Simulation summary

| Compound | Symmetry | Case | Theory | Remark | Result | expt. |
|---|---|---|---|---|---|---|
| ReSSe | P-3m1 | sheet, 2 layers | PBE+D3(BJ) | - | cleavage energy 0.78 J/m2 | - |
| cadmium telluride (110) | - | slab thickness = 11.7 Å | LAK | - | ionization energy 5.51 eV | ionisation energy 5.78 eV ((110) face, photothreshold) |
| lithium aluminum disulfide (11-20) | R3m, #160 | slab thickness = 3.8 Å | HSE06@PBE | - | calculated smallest direct gap 4.655 eV | - |
| WMoGeSi3 | Cm | - | DFT (PBE) | - | density of states within about 0.4 eV of the Fermi level 0.157 states/eV per atom | - |
| Mn₂BiAs (11-20) | P-6m2, #187 | slab thickness = 3.8 Å | DFT (PBEsol) | - | net moment 1.48 μB/atom | - |
| ordered GaTe₀.₅Se₀.₅ | - | 2D sheet | HSEsol | doubtful | electron affinity 3.77 eV | - |
| Pb₃SiC₂ | P3m1, #156 | 2D sheet, 1L nanosheet | rev-vdW-DF2 | doubtful | work function 4.67 eV | - |
| theta-alumina (001) | - | slab thickness = 16.4 Å | DFT (PBEsol) | - | surface energy 1.67 J/m2 | Al2O3 (phase not stated): mean surface energy 0.905 J/m² (polycrystal) |
| ordered In₀.₈₇₅Al₀.₁₂₅N | Cm, #8 | point defect V_N⁰ (site 1 of 6), 32-atom host supercell, chemical potentials taken from the elemental phases | DFT (PBEsol) | - | defect formation energy 1.92 eV | - |
| sederholmite (nickel selenide) | - | (10-10)-oriented surface, slab thickness = 12.5 Å | DFT-LDA | - | work function 5.25 eV | - |
| aluminum chloride | C2/m, #12 | 2D sheet, 2 monolayers | HSE06@PBE | - | calculated band gap 6.82 eV | - |
| ordered Ca₀.₅Sr₀.₅O₂ (100) | I422, #97 | slab thickness = 9.7 Å | DFT (PBE) | doubtful: it includes the strain energy of another functional's geometry | surface energy 0.89 J/m2 | - |
| TaNb3 | Fm-3m | (110) surface, 11.7 Å film | DFT (PBE) | - | work function 4.57 eV | - |
| Na2LiTe3 | Cmcm | (100) surface, 7.0 Å film | DFT (PBEsol) | - | work function 3.51 eV | - |
| Mg₂AlTaO₆ | Fm-3m, #225 | - | revPBE | doubtful | hole mass (harmonic mean over directions) 1.439 m_e | - |
| RhAl₃ (111) | Pm-3m, #221 | slab thickness = 6.7 Å | WC | doubtful: it includes the strain energy of another functional's geometry | surface energy 0.89 J/m2 | - |
| NbSTe | R3m, #160 | 2D sheet, 2 monolayers | DFT-LDA | doubtful | work function 5.15 eV | - |
| In₂GaP₃ (100) | Imm2, #44 | slab thickness = 6.0 Å | DFT-LDA | - | mean distance to the nearest neighbour 2.393 Å; distance between the film's outermost nuclei 4.517 Å; shortest distance between two atoms 2.297 Å | - |
| tantalum pentoxide (010) | Cmmm, #65 | slab thickness = 6.5 Å | SevenNet-l3i5 (machine-learned potential) | - | surface energy 0.70 J/m2 | - |
| CaCdSn | P31m, #157 | point defect V_Sn⁰ (next to 6 Ca and 3 Cd), 27-atom host supercell, chemical potentials taken from the elemental phases | DFT-LDA | - | defect formation energy 1.90 eV | - |
| magnesium phosphide (11-20) | P-3m1, #164 | slab thickness = 6.2 Å | DFT (PBE) | - | ionization energy 4.63 eV | - |
| ZrPtS₂Se₂ | Pm, #6 | - | rev-vdW-DF2 | - | energy of formation -0.91 eV/atom | - |
| ordered Ge₀.₂₅Si₀.₇₅ (11-20) | P3m1, #156 | 9.6 Å layer with hydrogen surface passivation | PBE0@PBE | - | calculated band gap 2.55 eV | - |
| B32 lithium aluminide (110) | - | slab thickness = 6.7 Å | r2SCAN+D3(BJ) | - | surface energy 0.99 J/m2 | - |